{"formula": "(0001)-oriented β-Si3N4 with 6.0 NH2 and 6.0 NH surface species per nm²", "case": "band of the N-H stretch of hydrogen-bonded NH bonded to Mo and Si (one mode per cell) at the reacting site after the step N-H* + Mo(NtBu)2(NMe2)2 → N-Mo(NtBu)2(NMe2)* + HNMe2, 1.5 nm² surface cell", "xc": "PBEsol", "remark": "not checked against measurements; the product may have lower forms; rough, from few k-points", "sum of the two in-plane components of the infrared intensity per cell [km/mol]": 690}
{"formula": "silylated α-cristobalite SiO2(101) (OSiMe3 coverage 2.4 nm⁻², OH coverage 2.4 nm⁻²)", "case": "band of the rock of CH3 bonded to Si (the highest in wavenumber of 3 such; 3 modes per cell) at the reacting site after the step O-H* + SiMe3(NMe2) → O-SiMe3* + HNMe2, 1.6 nm² surface cell", "xc": "PBEsol", "remark": "not checked against measurements; one of several forms of this termination; the product may have lower forms; rough, from few k-points", "sum of the two in-plane components of the infrared intensity per cell [km/mol]": 500}
{"formula": "amorphous InGaZnO4 with 6.9 OH/nm²", "case": "band of the antisymmetric W-F stretch of F bonded to W (mixed with the Ga-O stretch of OH bonded to Ga and In; 2 modes per cell) at the reacting site after the step O-H* + O-WF5* → (O)2WF4* + HF (earlier: WF6 binds at O-H and loses F as HF), 1.2 nm² surface cell", "xc": "PBEsol", "remark": "not checked against measurements; one small patch, and a learned potential made the glass; the product may have lower forms", "IR band intensity per simulation cell (electric field along the surface normal) [km/mol]": 8.4}
{"formula": "Si(100)-2×1 saturated with one OH and one H per dimer (OH groups aligned on one side of the row)", "case": "band of the N-C stretch of CH2 bonded to C and N (mixed with the N-C stretch of CH3 bonded to N; the higher in wavenumber of 2 such; 2 modes per cell) at the reacting site after the step O-H* + Hf(NEtMe)4 → O-Hf(NEtMe)3* + HNEtMe, 1.2 nm² surface cell", "xc": "PBEsol", "remark": "not checked against measurements; the product may have lower forms; rough, from few k-points", "sum of the two in-plane components of the infrared intensity per cell [km/mol]": 79}
{"formula": "Ru(0001) with no preadsorbed species", "case": "band of the antisymmetric Ru-C stretch of C bonded to two C and four Ru (mixed with the antisymmetric Ru-C stretch of CH bonded to two C and two Ru; one mode per cell) at the reacting site after the step RuCp2 → C10H9Ru* + H* (RuCp2 dissociates at a C-H bond of a ring), 1.0 nm² surface cell", "xc": "rev-vdW-DF2", "remark": "not checked against measurements; the product may have lower forms", "IR band intensity per simulation cell (electric field along the surface normal) [km/mol]": 2.9}
{"formula": "hydroxylated monoclinic HfO2(-111) with terminal and bridging OH densities of 2.3 and 2.3 nm⁻² respectively", "case": "band of the Hf-O stretch of OH bonded to Hf (mixed with the torsion of OH bonded to Hf; one mode per cell) at the reacting site before the step O-H* + AlEt3 → O-AlEt2* + C2H6, 1.3 nm² surface cell", "xc": "rev-vdW-DF2", "remark": "not checked against measurements", "IR band intensity per simulation cell (electric field along the surface normal) [km/mol]": 17}
{"formula": "Cu(111) with no preadsorbed species", "case": "band of the N-H stretch of NH bonded to C and two Cu (one mode per cell) at the reacting site after the step aniline → NHPh* + H* (aniline dissociates at a bond to H), 0.9 nm² surface cell", "xc": "r²SCAN+rVV10", "remark": "not checked against measurements; the product may have lower forms", "IR band intensity per simulation cell (electric field along the surface normal) [km/mol]": 0.6}
{"formula": "Ir(111), with a quarter layer of O in fcc hollows (2×2)", "case": "band of the symmetric Ru-C stretch of CH bonded to two C and Ru (one mode per cell) at the reacting site after the step RuCp2 → C10H9Ru* + H* (RuCp2 dissociates at a C-H bond of a ring), 1.0 nm² cell", "xc": "PBEsol", "remark": "not checked against measurements; the product may have lower forms", "IR band intensity per simulation cell (electric field along the surface normal) [km/mol]": 0.0}